PBEsol ΔSCF on r²SCAN+rVV10 geometries run on clean (0001) face of Al₂O₃ in the alpha phase, surface Al atom (bonded to 3 O, and to N of the adsorbate; 0.3 Å above the adsorbate-free surface's top heavy atom; one of 3 alike) beside intact adsorbed W(NtBu)2(NMe2)2, adsorbate coverage of 0.73 per nm² (remark: its lab check passed, but had no case like this) finished: ΔEB(Al 2p3/2) relative to the substrate line = -0.41 eV
PW6B95-D3(BJ)//ωB97X-D3(BJ) run on reaction of Rh(CH₂CHCH₂)₃ with N₂H₄ to form Rh(CH₂CHCH₂)₂(NH₂NH) and CH₃CHCH₂ in the gas phase (remark: the same calculation in ωB97M-V missed its lab check on activation energies) finished: enthalpy of the singlet transition state relative to the separated reactants at 298 K = 66.2 kJ mol⁻¹
HSE06 on r²SCAN geometries run on hydrogen-terminated silicon (100)-(2×1) with singly capped dimer atoms, modified by adding 0.8 × 10¹⁴ cm⁻² of HCl, recoil ejection of SiH2 from the surface, entire SiH₂ fragment knocked perpendicularly away from the surface, initially held by 2 Si–Si bonds with its Si atom 1.78 Å lower than the highest atom, lateral cell area 1.18 nm², 0 K (remark: the same calculation in r2SCAN missed its lab check on differences between elements' cohesive energies) finished: rigid separation energy of neutral SiH₂ from the surface (no atoms relaxed) = 5.06 eV
r2SCAN run on an O vacancy in amorphous In-Zn oxide (In:Zn = 1:1), 162-atom sample no. 2 (remark: a learned potential made the glass; not checked against measurements) finished: E_mean over all locally relaxed O sites − E_min (lowest found), charge state +2 = 1.27 eV, spread (standard deviation) of the site energies over all O sites in charge state +2, each locally relaxed = 0.52 eV
HSE06+rVV10 on r²SCAN+rVV10 geometries run on one Mn atom on free-standing monolayer 1T-PtSe2 with one Pt vacancy, where it lands from above, in a periodic sheet of 47 atoms finished: highest occupied eigenvalue aligned to the electrostatic vacuum potential on the atom's side = -6.02 eV, E_LUMO vs. vacuum level on the side with the atom = -4.70 eV
transition-state theory with Eckart tunneling on ωB97M-V//ωB97X-D3(BJ) run on the gas-phase silylation Ti(N(CH3)2)4 + SiH4 → Ti(N(CH3)2)3(SiH3) + HN(CH3)2 (remark: not checked against measurements) finished: log10 k at 100 °C (high-pressure limit, k in cm³ molecule⁻¹ s⁻¹) = -31.4, log10 k at 200 °C (high-pressure limit, k in cm³ molecule⁻¹ s⁻¹) = -27.5, log10 k at 300 °C (high-pressure limit, k in cm³ molecule⁻¹ s⁻¹) = -24.9, log10 k at 400 °C (high-pressure limit, k in cm³ molecule⁻¹ s⁻¹) = -23.1
HSE06 on r²SCAN geometries run on amorphous In-Ga-Zn-O (In:Ga:Zn = 1:3:2), In atom (bonded to 5 O; 3.02 Å from the defect) at an O vacancy holding one H (charge -1; as H on metal; the missing O was bonded to 2 In, 1 Ga and 1 Zn; nearest metals Ga at 1.8 Å, In at 1.9 Å, Zn at 2.6 Å, In at 3.0 Å and Ga at 3.6 Å) (remark: such values missed their lab check, which had only other elements; a learned potential made the glass; it may ionize in a larger cell; metals trap two of the electrons, and in HSE06 such forms are almost never as stable as charge +1) finished: ¹¹⁵In NMR quadrupolar coupling parameter C_Q = -414 MHz
optB88-vdW//rev-vdW-DF2 run on dissociation of adsorbed N(CH₃)₂ into adsorbed CH₃NCH₂ and an adsorbed H atom on Si-terminated MnP-type RhSi(011) (axes b < a < c) (remark: not checked against measurements) finished: ΔrE for separately adsorbed species = 0.55 eV
ωB97X-D3(BJ) run on gas-phase abstraction Ru(PhEt)(chd) + H → Ru(cyclo[C(CHCH3)CHCHCHCHCH])(chd) + H2, PhEt: ethylbenzene, chd: 1,3-cyclohexadiene finished: molar activation entropy from infinitely separated reactants along the doublet reaction path at 1 bar and 298 K = -100.8 J/(mol K), zero-point energy of the doublet transition state relative to the separated reactants = -6.5 kJ mol⁻¹
r2SCAN run on bixbyite In₂O₃, complex formed by a native O interstitial and a Ga dopant on an In site, charge +2, C1 symmetry, local vibrational mode: the highest of 2 finished: fraction of the mode's kinetic energy localized on the defect's O atom = 0.53, mode KE fraction on an O neighbour at 1.45 Å from the defect O (higher value of 2 such neighbours) = 0.24, mode localization by kinetic energy fraction on the more weakly participating of 2 O neighbors 1.45 Å from the defect's O = 0.23, vibration angle of the defect's O atom from a ⟨111⟩ direction = 22 degrees
transition-state theory on optB88-vdW//r²SCAN+rVV10 run on NH₂/NH-terminated amorphous Si₃N₄ (4.3 NH₂/nm², 4.3 NH/nm²), reaction Mo(NMe2)4 → MoC8H24N4* (in which the surface's N-Si bond parts; Mo(NMe2)4 = tetrakis(dimethylamido)molybdenum), 1.16 nm² supercell, gas pressure 10 Pa (remark: r2SCAN+rVV10 missed its lab check on sticking probabilities; a structure isn't fully relaxed; its edge-sharing tetrahedra may be unusually reactive; one patch of a glass that a learned potential made; the adsorbed and transition states count from slightly different forms of the surface; the slab has a lower form; with estimated vibrations) finished: log10 of the rate constant from the adsorbed state in s⁻¹ at 250 °C = -2.5
rev-vdW-DF2 + harmonic transition-state theory run on H diffusion into the stepped Ir(211) surface, the most weakly bound atom of an adsorbed layer of 9.6 H atoms/nm² (7 per cell), with the others left on the surface, from its most stable site on the surface to that up to 2.15 Å deep, no tunneling (remark: not checked against measurements) finished: log10 of the rate coefficient in 1/s at 200 °C = -2.2, log10 of the rate coefficient in 1/s at 300 °C = 0.5, log10 of the rate coefficient in 1/s at 400 °C = 2.3